1. tetragonal GaGe2Sb (I-42d): r2SCAN+SOC near-Fermi-level density of states (DOS, window half-width ≈ 0.4 eV) 0.045 states/eV per atom
2. cubic SrTiO3 (Pm-3m), W substituting for Ti, 1 in 8: DFT-LDA (remark: doubtful: it includes the strain energy of another functional's geometry) substitutional energy 3.51 eV
3. rhombohedral B2PSb (R3m), neutral F_i defect, 32-atom cell: WC (remark: doubtful: the moment doesn't fit the electron count, so bands are partly filled on this k-mesh) cell spin magnetic moment 0.636 μ_B, largest local spin magnetic moment μ_spin 0.175 μ_B
4. orthorhombic K2CuPbN6O12 (Fmmm): r2SCAN meta-GGA (remark: doubtful: this method may have relaxed the cell to another structure than the given one) near-Fermi-level density of states (DOS, window half-width ≈ 0.4 eV) 0.098 states/eV per atom, degree of spin polarisation around EF -79.64 %
5. Sn3S4Se2 (C2/m): PBEsol+D3(BJ) reciprocal of the direction-averaged inverse hole effective mass 0.454 m₀
6. orthorhombic SrNi2ZnF8 (Cmmm), (100) surface, 10.2 Å film: r2SCAN meta-GGA electron affinity 5.43 eV
7. cubic Mg4HfSnO8 (F-43m): AM05 theoretical maximum bandgap in the neighbourhood of the Fermi energy 2.711 eV, theoretical E_gap (HOMO-LUMO) 2.711 eV
8. trigonal Mg3Cd3S2Se4 (P3m1), Hg_Cd defect (next to 3 S and 1 Se), 1 in 12: DFT-LDA (remark: doubtful: it includes the strain energy of another functional's geometry) substitutional energy 0.84 eV